DFT results

When a H_i[0] center in BaMnAs2O8 (C2/m, no. 12) (36-atom host supercell) is calculated with r²SCAN+rVV10 (remark: not the ground state), the total magnetization of the cell is 10 μB and the largest atomic spin magnetic moment is 3.365 μB.
When Ge substituting for Ga in chalcopyrite CuGaS2 (I-42d) (1 in 8) is calculated with DFT-r2SCAN (remark: doubtful), the total magnetization of the cell is 0.110 μB and the largest atomic spin magnetic moment is 0.018 μB.
We ran r²SCANh on a Pb_In center (site 2 of 6) in In6AlP7 (R3m, no. 160) (1 in every 18 substituted) (remark: doubtful) and found that its total magnetization of the cell is 0.500 μB and its largest atomic spin magnetic moment is 0.077 μB.
We ran DFT-r2SCAN on a neutral O vacancy (site 3 of 3) in NaLa2IrO6 (P21/c) (40-atom cell) and found that its total magnetization of the cell is 6 μB and its largest atomic spin magnetic moment is 0.880 μB.
We ran r²SCAN+rVV10 on a N_O center in CrSnO2 (R-3m, no. 166) (1 in every 14 substituted) (remark: doubtful) and found that its total magnetization of the cell is 20.82 μB.
When an Ag_Cd center in CdZn3O4 (Pmn21, no. 31) (1 in every 4 substituted) is calculated with TASK, the total magnetization of the cell is 1 μB and the largest atomic spin magnetic moment is 0.267 μB.
We ran DFT (LDA) on a Pb_In center (site 1 of 2) in HgIn2Se2Te2 (C2, no. 5) (1 in every 10 substituted) (remark: doubtful) and found that its total magnetization of the cell is 0.494 μB and its largest atomic spin magnetic moment is 0.110 μB.
We ran vdW-DF-cx on a S_Br center (site 2 of 3) in K2TeBr6 (potassium hexabromotellurate(IV)) (P21/c, no. 14) (1 in every 24 substituted) and found that its total magnetization of the cell is 1 μB and its largest atomic spin magnetic moment is 0.260 μB.
We ran DFT-PBEsol on Cr substituting for Cd in Cu2CdSiS4 (Pmn21) (1 in 4) and found that its total magnetization of the cell is 4 μB and its largest atomic spin magnetic moment is 3.316 μB.
We ran TASK on P substituting for Se in NaHSe (Ama2) (1 in 16) and found that its total magnetization of the cell is 0.998 μB and its largest atomic spin magnetic moment is 0.393 μB.
When a Re_Si center in Cu2ZnSiS4 (CZSiS) (Pmn21, no. 31) (1 in every 4 substituted) is calculated with DFT-PBEsol, the total magnetization of the cell is 1 μB and the largest atomic spin magnetic moment is 0.433 μB.
We ran DFT-r2SCAN on a Mn_i[0] center in MnCr2S4 (manganese thiochromite) (P-1, no. 2) (28-atom host supercell) (remark: doubtful: the moment doesn't fit the electron count, so bands are partly filled on this k-mesh) and found that its total magnetization of the cell is 3.329 μB and its largest atomic spin magnetic moment is 4.100 μB.
When a Ni_Ir center in Sr4IrO6 (R-3c, no. 167) (1 in every 4 substituted) is calculated with DFT-PBEsol, the total magnetization of the cell is 3 μB and the largest atomic spin magnetic moment is 0.496 μB.
When a V_F[0] center (site 3 of 3) in CsHPtF6 (C2, no. 5) (36-atom host supercell) is calculated with r²SCAN+rVV10, the total magnetization of the cell is 1 μB and the largest atomic spin magnetic moment is 0.567 μB.
We ran mBEEF on Fe substituting for In in In2BP3 (I-4m2) (1 in 10) (remark: doubtful) and found that its total magnetization of the cell is 1 μB.
We ran SOGGA on a Mn_Sn center in stannite AZTS (1 in every 4 substituted) and found that its total magnetization of the cell is 3.001 μB and its largest atomic spin magnetic moment is 3.036 μB.
When Pd substituting for Hg in β-HgS (F-43m) (1 in 16) is calculated with r²SCAN+rVV10, the total magnetization of the cell is 2.074 μB and the largest atomic spin magnetic moment is 0.809 μB.
When a Sn_Mg center in antifluorite magnesium methanide (1 in every 32 substituted) is calculated with DFT (LDA) (remark: doubtful), the total magnetization of the cell is 0.458 μB and the largest atomic spin magnetic moment is 0.009 μB.
We ran LMBJ on a Na_Al center in chalcopyrite silver aluminium diselenide (I-42d, no. 122) (doped with 25% sodium) (remark: doubtful) and found that its total magnetization of the cell is 2 μB and its largest atomic spin magnetic moment is 0.299 μB.
We ran DD-RSH-CAM on a Li_Th[0] center in Li2ThTl2S4 (C2/m, no. 12) (36-atom host supercell) (remark: doubtful) and found that its total magnetization of the cell is 0.500 μB and its largest atomic spin magnetic moment is 0.059 μB.
We ran DFT (LDA) on an As_Se center in RbFeSe2 (C2/c, no. 15) (1 in every 16 substituted) and found that its total magnetization of the cell is 0.983 μB and its largest atomic spin magnetic moment is 3.266 μB.
We ran DFT-PBEsol on a neutral O vacancy (site 2 of 3) in BaUO4 (Pbcm) (24-atom cell) and found that its total magnetization of the cell is 2 μB.
When a S_Se center in a sheet of CrSeBr (chromium selenide bromide) (1 in every 12 substituted) is calculated with r²SCAN+rVV10, the total magnetization of the cell is 36 μB and the largest atomic spin magnetic moment is 3.030 μB.
When an Al_As[0] center in Ga3AlAs2Sb2 (Cmm2, no. 35) (32-atom host supercell) is calculated with DFT (LDA) (remark: doubtful), the total magnetization of the cell is 0.291 μB and the largest atomic spin magnetic moment is 0.017 μB.